| crystal | case | functional | remark | quadrupole coupling C_Q of ¹¹⁵In [MHz] | field-gradient asymmetry η |
|---|---|---|---|---|---|
| low-density amorphous InGaZnO4 (5.24 g/cm³) | In atom (bonded to 5 O; 2.74 Å from the defect) at interstitial H (charge -1; as a hydroxyl; nearest metals Ga at 2.5 Å, Ga at 2.7 Å, In at 2.7 Å, Ga at 3.3 Å and Zn at 3.3 Å) | r2SCAN meta-GGA | such values missed their lab check, which had only other elements; a learned potential made the glass; metals trap two of the electrons, and in HSE06 such forms are almost never as stable as charge +1; includes a lasting rearrangement of the glass | 184 | 0.20 |